Simulation summary

compound & space group & system & theory & remark & result \\
\hline
fluorinated (010)-oriented beta-phase Ga₂O₃, fluorine areal density 11.6×10¹⁴ cm⁻² & - & ligand transfer F* + SiHCl(CH3)2 → H* + SiFCl(CH3)2, which hands H to a top Ga atom (originally bonded to 3 F and 2 O), simulation cell with a 1.37 nm² cross-section parallel to the surface & rev-vdW-DF2//r2SCAN+rVV10 & not checked against measurements; the surface is metastable, as it has a lower form & adsorption energy of the reactant in the initial state, negative when bound -0.86 eV; reaction energy from the separated reactants to the separated products -0.61 eV; final-state energy before desorption, relative to the separated reactants -1.35 eV; energy of the desorbed gaseous product relative to its adsorbed state 0.74 eV \\
gaseous MoF5 & - & name: molybdenum pentafluoride & CCSD(T)//ωB97X-D3(BJ) & not checked against measurements & adiabatic ionisation potential (AIP) 10.10 eV; EA (vertical) 2.70 eV; electron affinity E(optimized neutral) − E(optimized anion) 3.36 eV \\
association complex formed by RuF₅ and Zn(C₂H₅)₂ in the gas phase before they exchange ligands to yield Ru(C₂H₅)F₄ and Zn(C₂H₅)F & - & spin multiplicity 4 & PBE0-D3(BJ)//ωB97X-D3(BJ) & not checked against measurements; spin-contaminated & enthalpy minus the summed enthalpies of the isolated reactants, all at 298 K -181.3 kJ/mol \\
gas-phase dissociative electron attachment e⁻ + AlH(NHtBu) → Al(NHtBu) + H⁻ & - & - & r2SCAN-D4//ωB97X-D3(BJ) & not checked against measurements & 0 K thermochemical threshold energy 1.34 eV \\
Ir & Fm-3m, no. 225 & crystal surface cut parallel to the (11 -1 1) plane, miscut from (100), without reconstruction & RPBE on rescaled PBEsol geometries & not checked against measurements & E_vac − EF 5.30 eV \\
polar o-phase (Pca21) HfO₂ (010) film with 6 layers of metal ions and vacuum on both sides & - & polar axis [001], H₂O-covered surfaces (1 H₂O/26 Å² each) & LDA on r2SCAN+rVV10 geometries & not checked against measurements & excess energy over the bulk monoclinic (P21/c) polymorph and free H₂O molecules at 0 K 246.4 meV per cation; E(parent bulk) − E(monoclinic P21/c bulk) 48.6 meV per cation \\
SiO₂(101) (α-cristobalite, single SiOH: 4.9 nm⁻²) & - & C atom (in C12H15Hf; bonded to 3 H and C; one of 2 alike) of the adsorbed product of the step O-Hf(MeCp)2(OMe)* → O-HfH(MeCp)2* + H2C=O (earlier: Hf(MeCp)2Me(OMe) binds at O-H and loses Me as CH4), adsorbed at a surface density of 0.61 × 10¹⁴ per cm² & r2SCAN+rVV10 & the product may have lower forms & C–H bond length 1.09 Å; carbon–carbon bond length 1.49 Å; z − z(top heavy atom of the adsorbate-free surface) 3.0 Å \\
amorphous In-Ga oxide (In:Ga = 1:1) & - & O atom (bonded to 3 In and 1 Ga; 3.45 Å from the defect) at an O vacancy holding one H (charge -1; as H on metal; the missing O was bonded to 3 In; nearest metals In at 1.7 Å, In at 1.9 Å, In at 2.4 Å, Ga at 3.4 Å and In at 3.4 Å) & LAK on r2SCAN geometries & such values missed their lab check; a learned potential made the glass; metals trap two of the electrons, and in HSE06 such forms are almost never as stable as charge +1 & oxygen-17 quadrupolar coupling C_Q 2.96 MHz \\
(111) surface of silicon with one H atop every top-layer Si atom & - & etch step (*Si)GeI3 + HF(g) → *SiH + GeI3F(g) (HF breaking the last Ge-Si back bond), simulation cell with a 1.15 nm² cross-section parallel to the surface & HSE06-D3(BJ)//r2SCAN+rVV10 & not checked against measurements & adsorption energy of the reactant in the initial state, negative when bound -0.23 eV; reaction energy from the separated reactants to the separated products 0.78 eV; final-state energy before desorption, relative to the separated reactants 0.24 eV; energy of the desorbed gaseous product relative to its adsorbed state 0.53 eV \\
the transition state of the gas-phase ligand exchange WOCl4 + Al(N(CH3)2)3 → WO(N(CH3)2)Cl3 + Al(N(CH3)2)2Cl & - & singlet path, step 2 of 2 & ωB97X-D3(BJ) & - & W–Cl distance (bond broken in the reaction) 2.95 Å; tungsten-chlorine bond order from Mayer analysis for the bond that the reaction breaks 0.27; Al–N distance (bond broken in the reaction) 3.08 Å; aluminum-nitrogen bond order from Mayer analysis for the bond that the reaction breaks 0.05; r_W–N (bond formed during the reaction) 1.95 Å; W–N Mayer BO (bond made in the reaction) 1.14 \\
gaseous aniline & - & - & B2GP-PLYP-D3(BJ)//ωB97X-D3(BJ) & - & IP_vert 7.99 eV; adiabatic ionisation potential (AIP) 7.68 eV \\
intermetallic Al₃Ni & Pnma, no. 62 & Al vacancy, crystallographic Al site with multiplicity 4 and Wyckoff letter c & r2SCAN & - & point-defect relaxation volume from a 192-site supercell calculation -1.6 Å^3; shortest vacancy–Ni distance 2.55 Å \\